Calculated properties

formula; space group; system; theory; remark; result
polar Pca2₁ phase of Hf₀.₅Zr₀.₅O₂ with 12.5 cat.% Ce; -; (111) thin film under 0% epitaxial strain, equal biaxial, one Hf₁₄Zr₁₄Ce₄O₆₄ SQS supercell, single-domain, Cartesian 1 along the longest lattice vector of the polar cell, 3 along +P with fluorite as the zero of polarization; r2SCAN+rVV10; -; "clamped-ion piezoelectric constant e33 0.64 C m⁻²; internal-strain contribution to the piezoelectric constant e33 -2.21 C m⁻²; elastic constant C33 without internal-strain relaxation 423 GPa"
Re₂Al; I4/mmm; rhenium self-interstitial (Reᵢ); r2SCAN + transition-state theory with r2SCAN vibrations; "this method missed its lab check on diffusion in compounds; a lower path may exist"; log10 of the basal-plane defect diffusion coefficient in cm²/s at 300 °C -9.7
Zn-substituted Pbca ZrO₂ (antipolar orthorhombic), Zn/(all cations) = 3.12%, compensating O vacancy site fraction = 1.56%; -; stress-free, Zr₃₁ZnO₆₃ SQS supercell, one configuration; PBEsol; not checked against measurements; total energy difference with respect to the polar Pca2_1 polymorph -6.6 meV per formula unit
P42/nmc tetragonal HfO₂, Ba on 3.12% of cation sites, compensating O vacancies on 1.56% of O sites; -; in-plane cell vectors of the polar phase's (111) plane scaled by 0% biaxial strain, own orientation of lowest energy, one special quasi-random Hf₃₁BaO₆₃ cell; r2SCAN+rVV10; "not checked against measurements; the tetragonal cell is distorted, and is tetragonal only on average"; "minimum pseudocubic lattice parameter 5.092 Å; intermediate axis length of the pseudocubic unit cell 5.098 Å; largest pseudocubic lattice parameter 5.118 Å"